First-principles data

Compound	Symmetry	System	Method	Remark	Base-10 logarithm of the number of vacancies per host atom needed to bind half of the bromine atoms at 100 °C	Base-10 logarithm of the number of vacancies per host atom needed to bind half of the bromine atoms at 400 °C	Base-10 logarithm of the number of vacancies per host atom needed to bind half of the bromine atoms at 800 °C
WN	Pm3̄m	Br bound to the N vacancy	r²SCAN+rVV10 on rescaled r²SCAN geometries	not checked against measurements; the lowest interstitial has a host atom off its site, which may take a high barrier to reach; in the undisturbed crystal it would dissolve less, bind to vacancies much more strongly and perhaps move faster; the small cell strains the interstitial, raising its energy; the small cell strains the trapped impurity, raising its energy	-39.3	-21.4	-13.1
AlCo	Pm3̄m	Br bound to the Al vacancy	RPBE on rescaled r²SCAN geometries	not checked against measurements; run without spin, though r2SCAN would give the crystal moments; the small cell strains the interstitial, raising its energy	-92.0	-51.3	-32.4